Simulation summary

Q: What does DFT (LDA) give for a two-dimensional (2D) nanosheet of tantalum(IV) sulfide (TaS2) (bilayer, 180° twist, S on top of S)?
A: The electronic DOS in a window of about ±0.2 eV centered on the Fermi energy is 0.757 states/eV per atom.

Task: estimate the DFT (LDA) result for a two-dimensional (2D) nanosheet of niobium disulphide (NbS2) (bilayer, 180° twist, S on top of Nb).
Answer: electronic DOS in a window of about ±0.2 eV centered on the Fermi energy 0.855 states/eV per atom and binding energy per unit area between the two layers 0.259 J/m²

Task: estimate the PBE+D3(BJ) result for a two-dimensional (2D) nanosheet of HfSTe (bilayer, 180° twist, Te on top of Hf).
Answer: electronic DOS in a window of about ±0.2 eV centered on the Fermi energy 0.223 states/eV per atom and binding energy per unit area between the two layers 0.379 J/m²

Task: estimate the DFT (LDA) result for a sheet of NbSSe.
Answer: electronic DOS in a window of about ±0.2 eV centered on the Fermi energy 0.886 states/eV per atom

Task: estimate the PBE+D3(BJ) result for a two-dimensional (2D) nanosheet of SnSeTe (bilayer, 180° twist, Te on top of Se).
Answer: electronic DOS in a window of about ±0.2 eV centered on the Fermi energy 0.393 states/eV per atom and binding energy per unit area between the two layers 0.221 J/m²

Q: What does DFT (LDA) give for a two-dimensional (2D) nanosheet of ferrous bromide (FeBr2) (bilayer, 180° twist, Br on top of Br)?
A: The electronic DOS in a window of about ±0.2 eV centered on the Fermi energy is 1.018 states/eV per atom, the near-E_F spin polarization is -100 % and the largest local spin magnetic moment μ_spin is 3.442 Bohr magnetons.